{"compound": "hexagonal SrPtCd4", "space_group": "P-6m2", "method": "r²SCAN, from the Fermi surface", "average plasma frequency [eV]": 5.44}
{"compound": "Pd2Ag2Al", "space_group": "I4/mmm", "method": "r²SCAN, from the Fermi surface", "average plasma frequency [eV]": 6.70}